Calculated properties

Q: What does TASK give for the H interstitial near the SiO$_2$/Si(001) interface (model 2) (0.1 Å into Si, measured from interface 2, 2 Si bonds (q = +1), 1 Si bonds (q = -1)) (remark: one site in one model; shallow levels aren't counted)?
A: The stable charge with the Fermi level at the VBM of Si is 1 e and the stable charge with the Fermi level at the CBM of Si is 0.00 e.